Calculated properties

Compound; Case; Functional; Length of the F-H bond being cleaved [angstrom]; Mayer bond order of the breaking F–H bond; d(Rh–F) of the forming bond [angstrom]; Mayer bond order of the incipient Rh···F bond; d(Rh–H) of the forming bond [angstrom]; Mayer bond order of the incipient Rh···H bond
the transition state of the gas-phase oxidative addition Rh(C2H4)Cp + HF → RhH(C2H4)CpF; singlet path; ωB97X-D3(BJ); 1.35; 0.32; 2.10; 0.36; 1.58; 0.58